Calculated properties

| Compound | Space group | Theory | Result |
|---|---|---|---|
| Mg2Ni2RhO6 | C2/m | r2SCAN+U | principal EFG component Vzz at the Mg site -0.19 ×10²¹ V/m²; EFG asymmetry parameter η at the Mg site 0.24; absolute value of the nuclear quadrupole coupling constant of magnesium 0.915 MHz; highest NQR transition frequency for Mg 0.271 MHz; principal EFG component Vzz at the Ni site 4.98 ×10²¹ V/m²; EFG asymmetry parameter η at the Ni site 0.01 |
| CaBiCrO5 | P21/c | r2SCAN+U | principal EFG component Vzz at the Ca site -2.18 ×10²¹ V/m²; EFG asymmetry parameter η at the Ca site 0.50; absolute value of the nuclear quadrupole coupling constant of calcium 2.15 MHz; highest NQR transition frequency for Ca 0.450 MHz; principal EFG component Vzz at the Bi site -63.5 ×10²¹ V/m²; EFG asymmetry parameter η at the Bi site 0.31 |